Computed values

Formula	Symmetry	System	Functional	Carbon-13 contact hyperfine coupling [MHz]	Dipolar part of the ¹³C hyperfine interaction, (A∥ − A_iso)/2 [MHz]	Voronoi spin population of the atom [electrons]
4H-SiC	P63mc, no. 186	Cl-vacancy pair (Cl_C–V_Si), 4H polytype, charge +1, spin 1, on the hexagonal site of Si and the quasi-cubic site of C, about Cs symmetry, nucleus: C with 4 Si at 1.88 to 1.89 Å, 2.96 Å from the atom with the most spin, mean of 2 alike	PBEsol on HSE06 geometries	6.17	1.75	0.033